Computed values

Formula, Space group, Functional, Result
trigonal Pd2OsTe6, "P-31m, no. 162", r²SCAN+rVV10, magnetic moment 0.00 Bohr magnetons per atom
KNi2GaO6, P-31m, r²SCAN+U, modulus of rigidity 32 GPa; E 84 GPa